DFT results

Within r2SCAN, V on Si's site with added H near the interface of nitrided SiO2 on the polar faces of 4H-SiC (3.1 Å into the 4H-SiC from interface 1, the Si face, (0001), of 4H-SiC against nitrided SiO2) (remark: one site in one model; not checked against measurements) is found to have an E_t − E_v (+2/+1), 4H-SiC of 0.59 eV, an E_t − E_v (+1/0), 4H-SiC of 1.12 eV, an E_t − E_v (0/-1), 4H-SiC of 1.71 eV and an E_t − E_v (-1/-2), 4H-SiC of 2.10 eV.